We ran r2SCAN+rVV10 on a (110)-oriented surface of tetragonal Ag1 Al1 Te4 Zn2 [I-42m, #121] and found that its surface energy per unit area is 0.44 J/m².